LiBiO3 (space group R-3) was studied in vdW-DF-cx (remark: doubtful), where its m_h* (harmonic average over directions) equals 2.938 m₀.